Simulation summary

Q: What does LAK on r²SCAN geometries give for an O atom (neighbours Ga at 1.77 Å (which has 4 O), Ga at 1.78 Å (4 O); 1.89 Å from the defect) at an O vacancy (charge +2; the missing O was bonded to 3 Ga; nearest metals Ga at 2.4 Å, Ga at 2.7 Å, Ga at 2.8 Å, Ga at 3.0 Å and Ga at 3.0 Å) in amorphous Ga$_2$O$_3$ (a-Ga$_2$O$_3$) (remark: such values missed their lab check; a learned potential made the glass)?
A: The ¹⁷O QCC (C_Q) is -5.34 MHz and the EFG asymmetry parameter η is 0.46.

Task: estimate the LAK on r²SCAN geometries result for an O atom (bonded to 2 In and 2 Zn; 3.45 Å from the defect) at an O vacancy (charge +2; the missing O was bonded to 1 In and 3 Zn; nearest metals Zn at 2.0 Å, Zn at 2.2 Å, Zn at 2.5 Å, In at 2.6 Å and In at 3.3 Å) in amorphous ternary oxide containing indium and zinc in a mole ratio of 1 to 5 (remark: such values missed their lab check; a learned potential made the glass; the sign means little, as η is near 1).
Answer: ¹⁷O QCC (C_Q) 1.00 MHz